Formula, Space group, System, Method, Result
InGa3P2As2, Cm, -, r2SCAN meta-GGA, cell volume per atom 22.8 Å3/atom
InGa2BAs4, R3m, -0.8% biaxial strain in the (0001) plane, HISS, cell volume per atom 21.2 Å3/atom
Zr-Ni-Ag-Al compound ZrNiAgAl, P-6m2, -, DFT (PBEsol), B_0 141 GPa
ScPt2Zn3, P6/mmm, -, HSE06 hybrid DFT, formation enthalpy -0.77 eV per atom